DFT results

compound  space group  method  net spin moment [μB/atom]
CsNiO₂  Cmcm, #63  r²SCAN  0.25